Simulation summary

Crystal	Space group	Case	Functional	Remark	Result
N dopant at the O site of amorphous Ga-Zn-O with cation ratio Ga:Zn = 5:1	-	O site, d(Ga–O) = 1.81, 1.92 Å and d(Zn–O) = 2.02 Å in the defect-free cell	HSE06 (relaxed in HSE06)	a learned potential made the glass; not checked against measurements, and a related check on crystals missed; the RPA puts such levels lower in energy; one site in one model	(+1/-1) level's depth below the conduction band minimum 1.55 eV
Ge,Ti-codoped polar orthorhombic Hf0.5Zr0.5O2 (Pca2₁) with 3.12% Ge and 3.12% Ti on the cation sites	-	zero stress, one Hf15Zr15GeTiO64 SQS supercell, coherent switching path through the t-phase	DFT-LDA	not checked against measurements	polarization reversal barrier 40.4 meV per formula unit; energy difference between the reversed and initial states at fixed dopant positions 2.9 meV per formula unit; spontaneous polarization Ps (half the switched charge along c) 53.3 μC cm⁻²
hexagonal lanthanum(III) oxide	-	point defect Ni_La, net spin moment: 6 μB for charge +3, 5 μB for charge +2	r2SCAN meta-GGA	the same atoms are lower as another defect; the spin is unsure; one charge would lose its carrier to a band; the host also self-traps holes; such energies were too low in their lab check	vertical hole photoionization energy of the defect in charge state +3 0.57 eV
an O vacancy with added 2 H near the interface of Si4O5N2 on Si(001)	-	0.6 Å into the amorphous Si4O5N2 from interface 1	HSE06 hybrid DFT	one site in one model	spin-only total magnetic moment of the supercell, charge state +2 0.00 Bohr magnetons
titanium monocarbide (TiC)	Fm-3m, #225	interstitial S diffusion, S on the C sublattice in equilibrium, displaced C ejected, ambient 1 bar H2S plus 1 bar H2, dilute-limit, compound formation neglected	r2SCAN+rVV10 + harmonic transition-state theory on rescaled r2SCAN geometries and vibrations	not checked against measurements; the lowest interstitial has a host atom off its site, which may take a high barrier to reach; in the undisturbed crystal it would dissolve less, bind to vacancies much more strongly and perhaps move faster; a lower path may have been missed; reaching this path from the most stable site may cost more	common logarithm of the permeability coefficient in atoms per metre per second at 100 °C -98.9; common logarithm of the permeability coefficient in atoms per metre per second at 400 °C -46.0; common logarithm of the permeability coefficient in atoms per metre per second at 800 °C -21.3
a free-standing (110) film of 8 cation layers cut from monoclinic (P21/c) Hf0.5Zr0.5O2	-	Hf and Zr in alternate planes, with 1 HCl taken up on each face per 38 Å² cell	r2SCAN+rVV10	not checked against measurements; sensitive to the arrangement of H	cation interlayer distance d_1,2, counted from the higher-vacuum-level face 1.371 Å; cation interlayer distance d_2,3, counted from the higher-vacuum-level face 2.193 Å; cation interlayer distance d_3,4, counted from the higher-vacuum-level face 1.476 Å; cation interlayer distance d_4,5, counted from the higher-vacuum-level face 2.141 Å; cation interlayer distance d_5,6, counted from the higher-vacuum-level face 1.481 Å; cation interlayer distance d_6,7, counted from the higher-vacuum-level face 2.178 Å
zinc-blende InP	F-43m	N on P's site next to a vacancy of P, charge 0, spin 1/2, about C1 symmetry, nucleus: P with 4 In at 2.54 to 2.58 Å, 6.64 Å from the atom with the most spin	HSE06 hybrid DFT	this charge is never the stable one; the isotropic part lacks core polarization	isotropic component of the phosphorus-31 hyperfine tensor 69.7 MHz; ³¹P anisotropic hyperfine coupling constant b (A∥ = a + 2b) 7.19 MHz
As-doped wurtzite GaN (2.08% anion substitution)	-	zero stress, Ga48N47As supercell, lowest-energy unconstrained polarization switching path found for 48 formula units	HSE06 on r2SCAN+rVV10 geometries	not checked against measurements	polarization reversal barrier 105.3 meV per formula unit
amorphous Si44O66 (SiOₓ, x = 1.5)	-	reaction Si-O + HCl → Si-Cl + H-O of one molecule with one Si-O bond, single site chosen for a low-energy product: bond length 1.63 Å, Si under attack with 4 O neighbors, departing O with 2 Si neighbors and a bond angle of 153°	transition-state theory on r2SCAN+rVV10	not checked against measurements; the glass is a bond-switching model; no tunnelling or back reaction	log₁₀(k0/s⁻¹) at 25 °C, with the zero-point term absorbed into the prefactor k0 12.1; log₁₀ of the elementary-step rate constant in s⁻¹ once the molecule has reached the bond, at 400 °C 3.2; log10 of the rate in s⁻¹, normalized per bond, at the equilibrium gas loading for 1 bar and 400 °C -3.8; log₁₀(k0/s⁻¹) at 400 °C, with the zero-point term absorbed into the prefactor k0 12.3; log₁₀ of the elementary-step rate constant in s⁻¹ once the molecule has reached the bond, at 900 °C 7.2; log10 of the rate in s⁻¹, normalized per bond, at the equilibrium gas loading for 1 bar and 900 °C 0.2
interstitial O atom in the vicinity of the a-HfO2/a-Al2O3 interface	-	d = 0.9 Å from interface 2 into a-Al2O3, bonding: 2 O (q = +2), 2 Al + 2 Hf (q = -2)	TASK	one site in one model; the glass itself may hold the carrier; the defect moves or rebonds away from this site; not converged with the cell's size; the same calculation in HSE06 missed its lab check	(0/-2) charge transition level above the a-HfO2 VBM 0.82 eV
amorphous HfO2 with 6.7 F per nm²	-	surface F atom (bonded to Hf, and to Mo of the adsorbate; 2.0 Å below the adsorbate-free surface's top heavy atom) beside intact adsorbed MoO2Cl2, coverage 0.84 per nm²	PBEsol ΔSCF on r2SCAN+rVV10 geometries	its lab check passed, but had no case like this; one small patch, and a learned potential made the glass; the surface is metastable, as it has a lower form; at best metastable, as a reacted form is lower	F 1s binding energy (referenced to the vacuum level of the adsorbate-free surface, calibrated to one measured line) 691.10 eV
Ni3Si	Pm-3m	dissolved Ti, rich limits set by the pure elements or spontaneous vacancies, ignoring other compounds	PBEsol on r2SCAN geometries	not checked against measurements	equilibrium Ea for interstitial diffusion from the ground-state site, Ni-rich 6.44 eV; equilibrium Ea for interstitial diffusion from the ground-state site, Si-rich 5.36 eV
bulk AlN (P63mc) in which bismuth occupies 2.78% of the nitrogen positions (impurity density 1.3×10²¹ cm⁻³)	-	neutral dopants on a regular lattice, r2SCAN cell of the dopant-free crystal, SOC off	r2SCAN meta-GGA	not checked against measurements	Ev(doped) − Ev(undoped) for the lowest sublevel of the split edge -0.163 eV; spectral weight carried by the lowest component of the split valence band maximum 85 %; dopant-induced energy shift of the second-lowest-lying state split from the valence-band edge 1.556 eV; weight of the second-lowest split VBM level in the spectral function 8 %
the gas-phase protolysis Sn(CH3)4 + CH3CH2OH → Sn(CH3CH2O)(CH3)3 + CH4	-	-	PW6B95-D3(BJ)//ωB97X-D3(BJ)	the same calculation in ωB97M-V missed its lab check on activation energies	enthalpy of the singlet transition state relative to the separated reactants at 298 K 131.4 kJ mol⁻¹
gas-phase ligand exchange Rh(EtCp)(CO)2 + AlCl3 → RhCl(CO)2 + Al(EtCp)Cl2	-	-	transition-state theory with Eckart tunneling on PW6B95-D3(BJ)//ωB97X-D3(BJ)	not checked against measurements; in ωB97M-V at 300 °C it's limited by the products' separation, so only an upper bound	log10 of the bimolecular rate constant in cm³/(molecule·s) at 100 °C (high-pressure limit) -27.7; log10 of the bimolecular rate constant in cm³/(molecule·s) at 200 °C (high-pressure limit) -23.6; log10 of the bimolecular rate constant in cm³/(molecule·s) at 300 °C (high-pressure limit) -20.9; log10 of the bimolecular rate constant in cm³/(molecule·s) at 400 °C (high-pressure limit) -19.0
otherwise hydrogen-covered germanium (110) surface	-	reaction BCl3(g) → BCl2* + Cl* (dissociative adsorption) at two bonded surface atoms (bare Ge and bare Ge), surface cell area 1.36 nm²	HSE06-D3(BJ)//r2SCAN+rVV10 with a ωB97M-V cluster correction	r2SCAN+rVV10 missed its lab check on barriers; a barrierless path may exist	forward reaction barrier from the adsorbed state 0.13 eV; ΔETS with reactants at infinite separation as reference -0.33 eV; reverse barrier 1.28 eV; overall activation energy, largest rise from any state to a later one 0.13 eV
O vacancy near the interface of HfO2/SiO2 on Si(001) (model 2)	-	d = 4.6 Å on the amorphous HfO2 side of interface 3 (second SiO2/HfO2 interface), coordinated by 3 Hf	TASK	one site in one model; not converged with the cell's size; a lower structure may be missing; the same calculation in HSE06 missed its lab check	effective correlation energy U_eff at charge state +1 -0.68 eV
polar orthorhombic (Pca21) Hf0.5Zr0.5O2 with Sc on 12.5% of the cation sites and compensating vacancies on 3.12% of the O sites	-	(111) film at 0% biaxial strain, one quasi-random Hf14Zr14Sc4O62 cell, uniform polarization reversal through the tetragonal structure	r2SCAN meta-GGA	the same calculation in r2SCAN+rVV10 missed its lab check; real films switch at far lower fields	Ec,int from the path's maximum slope, forward direction 6.7 MV/cm; Ec,int from the path's maximum slope, backward direction 6.2 MV/cm
clean (110) facet of RuO2	-	ordered monolayer of the amine C12H27N (R-NH2 → RNH2*, R = dodecyl)	optB88-vdW on rev-vdW-DF2 geometries	not checked against measurements; r2SCAN+rVV10's magnetism here may be an artefact; a small difference, which magnifies errors; at one density or more, without spin, though the layer may be magnetic	ΔE_rxn per additional molecule for a coverage change from 2.55 to 3.40 nm⁻² (exothermic if negative) -2.7 eV
TaN	Fm-3m	free-standing 3.08 nm thick (100) film, 14 atomic layers, 300 K, current along [001]	PBEsol + non-self-consistent spin-orbit coupling on rescaled r2SCAN geometries	not checked against measurements; partly reconstructed from the ideal cut	ballistic conductance per unit width 48.4 G₀/nm; G_ballistic/A 1.22 ×10¹⁵ S/m²; bulk-normalized ballistic conductance per area 0.868; conductivity ratio σ/σ_bulk assuming equal, constant relaxation times 0.746
wurtzite aluminium nitride	P63mc, #186	Si_Al–V_N complex, charge -3, spin 1/2, about Cs symmetry, nucleus: N with 3 Al at 1.80 to 1.82 Å, 2.66 Å from the atom with the most spin, mean of 2 alike	DD-PBE0 on HSE06 geometries	-	¹⁴N isotropic hyperfine coupling constant 26.9 MHz; dipolar hyperfine coupling T of ¹⁴N (A∥ = A_iso + 2T) 4.55 MHz; local spin population from Voronoi analysis 0.094 electrons
an extra W atom in fluorosilicate glass (SiOF) with 7% F	-	charge 0, mean over cells	DD-PBE0 on r2SCAN geometries	not checked against measurements; the glass is a bond-switching model; a lower path may be missing; an electronic state is unsure	overall barrier to travel 10 Å from the most stable position 2.99 eV
theta-Al2O3	C2/m	Mg on Al's site next to Mg on Al's site, charge 0, spin 1, on the Al site with 6 O at a mean 1.93 Å and the Al site with 6 O at a mean 1.93 Å, about Ci symmetry, nucleus: Al with 4 O at 1.73 to 1.82 Å, 1.82 Å from the atom with the most spin, mean of 2 alike	HSE06 hybrid DFT	the isotropic part lacks core polarization	smallest-magnitude principal value of the ²⁷Al hyperfine tensor -9.96 MHz; aluminum-27 A-tensor principal value ranked second by magnitude -12.1 MHz; aluminum-27 A-tensor principal value with the largest magnitude -12.2 MHz
rutile GeO2 (P42/mnm) doped with F on 3.12% of the O sites (2.2×10²¹ cm⁻³)	-	neutral dopants on a regular lattice, r2SCAN cell of the dopant-free crystal, SOC off	r2SCAN meta-GGA	not checked against measurements	ratio of doped to pristine band group velocity at the Fermi level, with supercell folding corrected for 0.99; unfolded spectral weight at the Fermi level 97 %; F contribution to the band at the Fermi level 1.3 %; fraction of the band on the replaced host atom prior to doping, at the Fermi surface 1.5 %
intermediate formed when H2O2 oxidizes the Si-Ge bond of the SiGe model cluster Si(OH)3-Ge(SiH3)3 in water	-	3 further explicit waters, etchant at 1 mol/L, multistep oxidation; at this point: adduct	ωB97M-V/SMD//B3LYP-D4	-	Wiberg bond index (WBI) for the Si-Ge bond to the departing group 0.77; IAO-derived charge of the silicon center 1.59 e; IAO charge on the leaving Ge -0.37 e
a 6-atom Zn cluster on monolayer MoSe2	-	unreacted with the surface	HSE06+D3(BJ)//r2SCAN+rVV10	the same calculation in r2SCAN+rVV10 missed its lab check; a larger cell may hold a lower, longer shape	E_upright/heaped − E_flat 0.45 eV
4H-SiC	P63mc	Os on Si's site, 4H polytype, charge +1, spin 1/2, on the quasi-cubic site of Si, about Cs symmetry, nucleus: Si with 4 C at 1.87 to 1.91 Å, 3.09 Å from the atom with the most spin, mean of 2 alike	r2SCAN on HSE06 geometries	the isotropic part lacks core polarization	isotropic HFCC of ²⁹Si -37.3 MHz; b(²⁹Si) (A∥ = a + 2b) -4.04 MHz
Ba,Ta-codoped polar orthorhombic HfO2 (Pca2₁) with 6.25% Ba and 12.5% Ta on the cation sites	-	σ = 0, Hf26Ta4Ba2O64 SQS (one configuration), homogeneous P reversal through Pbcm, O anions traversing the metal planes	DFT (PBEsol)	not checked against measurements	polarization reversal barrier 100.9 meV per formula unit; energy difference between the reversed and initial states at fixed dopant positions 2.7 meV per formula unit; spontaneous polarization Ps (half the switched charge along c) 65.1 μC cm⁻²
H interstitial in amorphous In-Sc-O (In:Sc = 5:1)	-	-	r2SCAN meta-GGA	a learned potential made the glass; not checked against measurements; the RPA puts such levels lower in energy	RMS deviation of the transition level E(+1/-1) from its site average (only the hydride considered at q = -1) 0.15 eV
hydroxylated anatase TiO2(001), with 4.7 terminal OH per nm²	-	reaction O-Ti(OtBu)3* + H2O → O-Ti(OH)(OtBu)2* + tBuOH (co-reactant's ligand exchange; following O-H* + Ti(OtBu)4 → O-Ti(OtBu)3* + tBuOH; the grafted Ti is bonded to one O and one OH of the surface), 1.28 nm² cell	rev-vdW-DF2//r2SCAN+rVV10	r2SCAN+rVV10 missed its lab check on barriers; the path ends above the lowest product, and the step's own rise may be far lower	overall energy barrier including desorption (largest rise from any state to a later one) 1.03 eV
B(CH2)(CH3)2 + NH3 abstraction channel of the gas-phase B(CH3)3 + NH2 reaction	-	-	ωB97M-V//ωB97X-D3(BJ)	-	Eckart tunneling correction factor for the highest transition state at 100 °C 5.5; Eckart tunneling correction factor for the highest transition state at 200 °C 2.8; Eckart tunneling correction factor for the highest transition state at 300 °C 2; Eckart tunneling correction factor for the highest transition state at 400 °C 1.7
gaseous GaMe2(O2CH)	-	name: (formato)dimethylgallium	binary-encounter-Bethe (BEB) theory on G0W0 levels//ωB97X-D3(BJ)	not checked against measurements	electron energy E_max at peak ionization cross section 82 eV